Computed values

Q: What does DFT (PBE) give for KCO<sub>2</sub> (#55) (+1.5% [010]/[001] shear strain)?
A: The m<sub>e</sub>* is 1.47 m0.

Task: estimate the DFT (PBE) result for Sc<sub>2</sub>AlN<sub>3</sub> (#71) (lattice parameters set to Sc<sub>2</sub>GaN<sub>3</sub> values).
Answer: m<sub>e</sub>* 0.34 m0

Task: estimate the DFT-LDA result for YAl<sub>6</sub>InN<sub>8</sub> (#12) (under 12 GPa).
Answer: m<sub>e</sub>* 0.35 m0

Q: What does SCAN give for Sb<sub>2</sub>GaP<sub>3</sub> (#156) (remark: doubtful: the gap is so narrow that the bands may be inverted)?
A: The m<sub>e</sub>* is 0.44 m0.

Q: What does DFT (PBEsol) give for rutile SnO2 (P42/mnm)?
A: The m<sub>e</sub>* is 0.18 m0.
Measurements on SnO2 (P42/mnm) find an electron mass of 0.3 m_e (density-of-states).

Q: What does DFT-LDA give for AlGaO<sub>3</sub> (#161)?
A: The m<sub>e</sub>* is 0.35 m0.

Task: estimate the r2SCAN meta-GGA result for LiBiI<sub>4</sub> (#74).
Answer: m<sub>e</sub>* 0.39 m0

Q: What does DFT (PBE) give for GaAl<sub>2</sub>As<sub>3</sub> (#119)?
A: The m<sub>e</sub>* is 0.08 m0.

Task: estimate the mBJ result for Si<sub>2</sub>CO<sub>6</sub> (#21).
Answer: m<sub>e</sub>* 0.60 m0

Q: What does DFT (PBEsol) give for Sc<sub>2</sub>In<sub>2</sub>BN<sub>5</sub> (#8)?
A: The m<sub>e</sub>* is 0.25 m0.

Q: What does PBE+D3 give for Ga<sub>4</sub>TeSe<sub>2</sub>S (#160) (under biaxial strain of -1.2% in the (0001) plane)?
A: The m<sub>e</sub>* is 0.13 m0.

Task: estimate the PBE+D3(BJ) result for LiInSe2 (P3m1) (remark: doubtful: the gap is so narrow that the bands may be inverted).
Answer: m<sub>e</sub>* 0.10 m0

Q: What does DFT (PBE) give for In<sub>4</sub>Ga<sub>3</sub>AlN<sub>8</sub> (#81)?
A: The m<sub>e</sub>* is 0.07 m0.

Task: estimate the rev-vdW-DF2 result for Ta3NbN4 (C2) (+1.12% shear strain between [010] and [100]) (remark: doubtful).
Answer: m<sub>e</sub>* 0.54 m0

Task: estimate the DFT (PBEsol) result for monoclinic ZrO2 (P21/c) (+3% biaxial strain in the (001) plane, other dimensions held) (remark: doubtful).
Answer: m<sub>e</sub>* 1.58 m0

Task: estimate the DFT (PBEsol) result for BiIn<sub>3</sub>O<sub>6</sub> (#146) (under biaxial strain of +1% in the (0001) plane).
Answer: m<sub>e</sub>* 0.79 m0

Q: What does PBE+D3(BJ) give for Mg<sub>2</sub>ZnCl<sub>6</sub> (#12) (lattice parameters set to Mg<sub>2</sub>CdCl<sub>6</sub> values)?
A: The m<sub>e</sub>* is 0.54 m0.

Task: estimate the DFT (PBEsol) result for cubic gallium phosphide (remark: doubtful).
Answer: m<sub>e</sub>* 0.19 m0
Measurements on it find an electron mass of 0.25 m_e (n-type, cyclotron mass, B along [100], pulsed-field cyclotron resonance).

Q: What does DFT (PBEsol) give for GaNbC<sub>2</sub> (#186) (remark: doubtful: the gap is so narrow that the bands may be inverted)?
A: The m<sub>e</sub>* is 0.48 m0.

Task: estimate the DFT (PBE) result for Cd<sub>3</sub>ZnSe<sub>4</sub> (#8).
Answer: m<sub>e</sub>* 0.06 m0

Q: What does DFT (PBE) give for LuGa<sub>3</sub>O<sub>6</sub> (#8) (biaxially strained by +2.4% in the (010) plane, cell otherwise fixed)?
A: The m<sub>e</sub>* is 0.25 m0.

Task: estimate the DFT (PBE) result for a 2D slab of AlIn<sub>4</sub>GaTe<sub>3</sub>Se<sub>3</sub> (+0.75% equibiaxial in-plane strain).
Answer: m<sub>e</sub>* 0.15 m0

Q: What does DFT (PBE) give for NaLiNb<sub>2</sub>O<sub>6</sub> (#146) (under biaxial strain of -2% in the (0001) plane)?
A: The m<sub>e</sub>* is 1.25 m0.

Task: estimate the r²SCAN+D3(BJ) result for Ge<sub>3</sub>SiO<sub>8</sub> (#148) (under biaxial strain of +1.2% in the (0001) plane).
Answer: m<sub>e</sub>* 0.22 m0

Q: What does DFT (PBE) give for InScAl<sub>2</sub>N<sub>4</sub> (#25)?
A: The m<sub>e</sub>* is 0.21 m0.

Task: estimate the r2SCAN meta-GGA result for InAsAlN<sub>3</sub> (#4) (remark: doubtful).
Answer: m<sub>e</sub>* 0.62 m0

Q: What does DFT (PBE) give for InGa<sub>2</sub>Al<sub>5</sub>N<sub>8</sub> (#111) (under biaxial strain of -1.5% in the (001) plane)?
A: The m<sub>e</sub>* is 0.24 m0.

Q: What does DFT (PBEsol) give for CaCu2O4 (I41/a) (-3% biaxial strain in the (001) plane)?
A: The m<sub>e</sub>* is 2.48 m0.

Q: What does DFT-LDA give for Ba<sub>2</sub>HfZrO<sub>6</sub> (#225) (under 3 GPa)?
A: The m<sub>e</sub>* is 0.46 m0.

Q: What does DFT (PBE) give for Mn<sub>2</sub>Ta<sub>2</sub>O<sub>7</sub> (#227) (under biaxial strain of +0.8% in the (001) plane) (remark: not the ground state)?
A: The m<sub>e</sub>* is 0.40 m0.

Task: estimate the DFT (PBEsol) result for rhombohedral BiAlO<sub>3</sub>.
Answer: m<sub>e</sub>* 0.41 m0

Q: What does SCAN give for cubic Pb<sub>2</sub>LuNbO<sub>6</sub>?
A: The m<sub>e</sub>* is 0.29 m0.